Computed values

silver hafnium tungsten oxide (Ag2HfWO6) (R3, rhombohedral) | MGGAC | median of the energy distribution of optical transitions 6.977 eV
strontium lead tin oxide (Sr3PbSn2O9) (P-3m1, trigonal) | DFT (PBEsol) | median of the energy distribution of optical transitions 7.085 eV